DFT results

formula, space group, case, functional, remark, surface energy σ [J/m^2]
(110)-oriented BaMg3 surface, "Fm-3m, no. 225", 16.5 Å thick film, vdW-DF-cx, doubtful: it includes the strain energy of another functional's geometry, 0.81
(110)-oriented Cs2KRhF6 surface, "Fm-3m, no. 225", 6.4 Å thick film, SevenNet-l3i5 (machine-learned potential), -, 0.28
LaO2, Immm, "(100) surface, 11.1 Å film", GGA-PBEsol, -, 1.18
Ta5Mn4Fe, P4/mmm, "(110) surface, 8.6 Å film", r²SCAN, doubtful, 2.88
(110)-oriented Ti2V2Ir surface, "I4/mmm, no. 139", 6.4 Å thick film, SevenNet-l3i5 (machine-learned potential), -, 1.67
(110)-oriented La6Co2N surface, "C2/m, no. 12", 3.7 Å thick film, GGA-PBEsol, -, 0.79
(010)-oriented Ag2TeS2Se surface, "Cmc2_1, no. 36", 12.6 Å thick film, MS1, doubtful: it includes the strain energy of another functional's geometry, -0.03
(100)-oriented Ca2In3 surface, "Fdd2, no. 43", 8.1 Å thick film, GGA-PBEsol, -, 0.74